Crystal; Method; Remark; Migration energy of the Ga–vacancy pair on Rh sites along [001] [eV]; Migration energy of the Ga–vacancy pair on Rh sites along [1-30] [eV]; Em^[1-30] (Ga interstitial/interstitialcy) [eV]
Ga diffusion along the Σ5 (310)[001] symmetric tilt grain boundary in fcc Rh; RPBE; the same calculation in r2SCAN missed its lab check; 0.83; 0.89; 0.86